{"formula": "low quartz (SiO2)", "case": "S_O-Li_i pair", "xc": "HSE06", "remark": "the host may rearrange around S_O–Li_i(-1); shallow levels aren't counted", "lower limit of the stable charge-state range [e]": -1}